thortveitite-type In2Ge2O7, iridium substitutional on indium (Ir_In), site fraction 1/6 | GGA-PBEsol | theoretical widest gap in the density of states around EF: 1.891 eV | theoretical electronic gap between occupied and empty levels: 0.081 eV; vs observed: undoped In2Ge2O7 (C2/m): band gap 4.43 eV
Zr4NO (I41md), (110) surface, 10.7 Å film | GGA-PBEsol | work function φ: 3.5 eV
CaSc4Zn5 (P4/mmm) | DFT-LDA | N(E) within ~0.2 eV of EF: 0.864 states/eV per atom
Mn3ReO6 (#14), (010) surface, d_slab = 5.2 Å | r2SCAN+rVV10 (remark: not the ground state) | ionisation energy: 4.8 eV
Ga2Al2NP3 (Cm) | GGA-PBEsol | transverse wave speed cT in a polycrystalline solid: 3.977 km s⁻¹ | Debye temperature (elastic): 508.1 K
HfZrSn2Se8, two-dimensional crystal | r2SCAN meta-GGA | formation energy per atom: -0.9 eV per atom
VTa2NbC4 (#166), (11-20) surface, d_slab = 6.2 Å | HSE12 | theoretical E_gap: 0.0 eV
Li4UO5 (#87), (110) surface, d_slab = 14.2 Å | HSE06 hybrid DFT | mean nearest-neighbour distance: 1.978 Å | film thickness (nucleus to nucleus): 12.80 Å | smallest interatomic separation: 1.853 Å
ordered Ta0.625Nb0.375C (#166) | r2SCAN+SOC | N(E) within ~0.4 eV of EF: 0.327 states/eV per atom
FeCo5, (010) film, about 10 Å thick | GGA-PBEsol | N(E) within ~0.2 eV of EF: 1.214 states/eV per atom | electron spin polarization in an energy window around EF: -65.74 % | largest local magnetic moment (spin contribution): 2.496 μ_B
delta-AuSn (#194) | SG4 | N(E) within ~0.4 eV of EF: 0.340 states/eV per atom
BaNi4Au8 (#139) | GGA-PBEsol (remark: doubtful: it relaxed to a cell whose proportions differ from the given one's by over 8%) | N(E) within ~0.4 eV of EF: 0.790 states/eV per atom
VPt3S8 (#164), tantalum substitutional on platinum (Ta_Pt) (site 1 of 2), site fraction 1/9 | r2SCAN meta-GGA (remark: doubtful: it includes the strain energy of another functional's geometry) | substitution energy E_sub: -1.1 eV
Al5P2AsSb2 (#44), (100) surface, d_slab = 8.2 Å | HISS+SOC (remark: doubtful: it includes the strain energy of another functional's geometry) | surface energy γ: 0.8 J/m^2
Pb3O4 (Pbam), Ta substituting for Pb (site 1 of 2), 1 in 12 | DFT-LDA (remark: doubtful) | total spin moment per cell: 0.333 μ_B | largest local magnetic moment (spin contribution): 0.056 μ_B
InAl2GaP3As (#6) | PBEsol+D3(BJ) (remark: doubtful) | CBM effective mass: 0.31 m₀